NbWO4 [P-42_1m, No. 113], (100) face, 9.9 Å slab by r²SCAN (remark: doubtful: it includes the strain energy of another functional's geometry) -> surface energy 1.30 J/m²
HfSn2SiO8 [Cmmm, No. 65], N-on-O substitution (N(O)) (next to 1 Si), sublattice concentration 1/16 by GGA-PBEsol -> net spin moment of the cell 0.998 μB
hcp Ni, (0001) face, 4.1 Å slab by GGA-PBE (remark: doubtful) -> density of states within about 0.2 eV of the Fermi level 1.922 states/eV per atom
Te [Pm-3m, No. 221] by optB88-vdW -> bulk modulus 54 GPa; vs observed: Te (P3121): bulk modulus = 23 GPa (298 K, isothermal)
PtPdSi [F-43m, No. 216], Ge-on-Si substitution (Ge(Si)), sublattice concentration 1/8 by PET-OMat-S (machine-learned potential) -> substitution energy 0.80 eV
O3-NaCoO2 [R-3m, No. 166], neutral missing O atom (v(O)), 28-atom host supercell by r²SCANh -> calculated widest gap near the Fermi level 2.382 eV, calculated gap between filled and empty levels 2.382 eV
CdMgZn2S2Se2 [P2, No. 3] by GGA-PBEsol -> mean distance from Zn to its 4 nearest neighbours 2.398 Å, mean distance from Mg to its 4 nearest neighbours 2.498 Å
Te2GeO6 [P2_1/c, No. 14], (010) face, 13.8 Å slab by SevenNet-l3i5 (machine-learned potential) -> surface energy 0.68 J/m²
Mg3Zn5S4Se4 [Pm, No. 6], neutral missing Zn atom (v(Zn)) (site 4 of 5), 32-atom supercell, referenced to the pure elements by MACE-MPA-0 (machine-learned potential) -> formation energy 3.07 eV
beta-Lu2Si2O7 by GGA-PBEsol -> shortest distance between two atoms 1.631 Å
half-Heusler ScPtSb [F-43m, No. 216], Fe-on-Pt substitution (Fe(Pt)), sublattice concentration 1/8 by HSE (remark: doubtful) -> calculated widest gap near the Fermi level 0.228 eV, net spin moment of the cell 2 μB
ordered Hf0.6Zr0.4C [R-3m, No. 166] by GGA-PBE -> lattice constant a 3.304 Å, lattice constant c 40.47 Å
Fe4AlGaO8 [F-43m] by PBE+U -> density of states within about 0.4 eV of the Fermi level 0.302 states/eV per atom, spin polarisation near the Fermi level -100 %, largest spin moment on one atom 4.145 μB, energy of mixing from Fe2AlO4 and Fe2GaO4 in the Fd-3m structure 2.091 meV/atom
Si2CGe [P3m1, No. 156], (11-20) face, 3.5 Å slab by PBE+D3(BJ) (remark: doubtful: it includes the strain energy of another functional's geometry) -> surface energy 0.58 J/m²
fcc Al, substitutional Pb (Pb(Al)), 1.85% Pb doping by GGA-PBE -> density of states within about 0.4 eV of the Fermi level 0.373 states/eV per atom
β-Ge3N4 [P6_3/m, No. 176], (0001) face, 7.7 Å slab by GGA-PBEsol -> calculated band gap 0.76 eV
MgZn5O6 [P31m, No. 157], (10-10) face, 9.9 Å slab by GGA-PBE -> mean distance to the nearest neighbour 1.949 Å, distance between the film's outermost nuclei 8.258 Å, shortest distance between two atoms 1.881 Å
GeSiC [Imm2, No. 44], (010) face, 3.4 Å slab by PBE+D3(BJ) -> electron affinity 3.62 eV
BiSbSeTe2 [Pm, No. 6] by GGA-PBE -> mean distance from Bi to its 6 nearest neighbours 3.102 Å
AuCu2AsSe3S [Cm, No. 8] by DFT-LDA (remark: doubtful: it includes the strain energy of another functional's geometry) -> energy of mixing from AuCu2AsS4 and AuCu2AsSe4 in the P-42m structure 0.385 meV/atom
InGaScAlO6 [Cm] by GGA-PBEsol -> volume 11.3 Å³ per atom
BiSbSe3 [Pnma, No. 62], (100) face, 17.4 Å slab by PBEsol+D3(BJ) -> ionization energy 5.19 eV
MnP-type IrSi [Pnma, No. 62], (001) face, 9.4 Å slab by GGA-PBEsol -> mean distance to the nearest neighbour 2.385 Å, distance between the film's outermost nuclei 8.239 Å, shortest distance between two atoms 2.374 Å
ordered Si0.125Ge0.875 [P-43m, No. 215] by PET-OMat-S (machine-learned potential) -> highest zone-centre vibration of the computed cell 362.9 cm⁻¹, energy of mixing from Si and Ge in the Fd-3m structure 9.868 meV/atom